Calculated properties

With r2SCAN meta-GGA, we obtain for CuTa3S6 (Cm) a heat of formation of -1.12 eV/atom.
With r2SCAN+rVV10, we obtain for rhombohedral Li2GeTeO6 (R3) a heat of formation of -1.75 eV/atom.
With r2SCAN meta-GGA, we obtain for tetragonal NaAgI2 (P4/mmm) a heat of formation of -0.86 eV/atom.
Calculations on rhombohedral MgFe2O4 (R-3m) with r2SCAN meta-GGA yield a heat of formation of -2.04 eV/atom. Measurements on MgFe2O4 (magnesioferrite, Fd-3m) find a formation enthalpy of -1440 kJ/mol, or -2.1323 eV/atom (298 K).
With r2SCAN meta-GGA, we obtain for tetragonal LiCo2S2 (P4mm) a heat of formation of -0.64 eV/atom.
Calculations on monoclinic C3N3Cl3 (C2/c) with r2SCAN+D4 yield a heat of formation of -0.03 eV/atom.
Calculations on cubic perovskite BaRuO3 (non-spin-polarized) with r2SCAN meta-GGA yield a heat of formation of -1.96 eV/atom.
With DFT (PBE), we obtain for CsSnF3 (R3m) a heat of formation of -2.49 eV/atom.
With r2SCAN+rVV10, we obtain for Pb2BrCl3 (Pmn21) a heat of formation of -1.37 eV/atom.
With r2SCAN meta-GGA, we obtain for trigonal NaLiThN2 (P-3m1) a heat of formation of -1.03 eV/atom.
With r2SCAN meta-GGA, we obtain for La2NiCoO6 (P21/c) a heat of formation of -2.52 eV/atom.
Calculations on B1 YN with HSE06 hybrid DFT yield a heat of formation of -1.81 eV/atom. In experiments on it, the formation enthalpy is -71.5 kcal/mol (fcc, 298 K).
With r2SCAN meta-GGA, we obtain for KCr2F6 (Cmcm) a heat of formation of -2.93 eV/atom.
With r2SCAN+U+rVV10, we obtain for monoclinic BeWCl5 (C2/m) a heat of formation of -1.28 eV/atom.
With r2SCAN meta-GGA, we obtain for orthorhombic Zn2Al2TaN5 (Cmc21) a heat of formation of -1.04 eV/atom.
Calculations on orthorhombic K2PtBi2 (Cmcm) with r2SCAN+rVV10 yield a heat of formation of -0.42 eV/atom.
Calculations on orthorhombic KCdSbTe2S (Cmc21) with r2SCAN meta-GGA yield a heat of formation of -0.65 eV/atom.
Calculations on LiZrAsS (P3m1) with HSE06 hybrid DFT yield a heat of formation of -1.31 eV/atom.
Calculations on hexagonal TlNi2SbTe2 (P63/mmc) with r2SCAN meta-GGA yield a heat of formation of -0.24 eV/atom.
With r2SCAN+D4, we obtain for orthorhombic CNSeI (Pnma) a heat of formation of 0.47 eV/atom.
With r2SCAN+D4, we obtain for orthorhombic SiHBr3 (P212121) a heat of formation of -0.69 eV/atom.
Calculations on tetragonal CaIn2SnSb4 (I-4) with r2SCAN meta-GGA yield a heat of formation of -0.28 eV/atom.
With r2SCAN+rVV10, we obtain for orthorhombic HgB2O3F2 (Cmc21) a heat of formation of -2.24 eV/atom.
Calculations on monoclinic BiCdO2Cl (P21/m) with r2SCAN+D4 yield a heat of formation of -1.43 eV/atom.